DFT results

Formula  System  Functional  Remark  Reaction energy (to the separated products) [eV]  Desorption energy of the gaseous product [eV]
clean Ru(0001)  reaction C6H13S* → C6H12 + SH* at a full inhibitor layer of hexanethiol (bound by HexSH → C6H13S* + ½ H2; 5.7 per nm²), 1.57 nm² cell  r2SCAN+rVV10  this method missed its lab check on layers' densities and losses; other bonds change too  1.92  0.55